DFT results

SrFeRuGe2 (#119) | r2SCAN | DOS(E$_F$) 0.38 per eV per atom